Calculated properties

According to vdW-DF2, adsorbed CO on bare Ni(100) (adsorbed as the whole molecule, 1.04 per square nanometre) has a closest bonding distance of adsorbate C to surface Ni of 2.12 Å.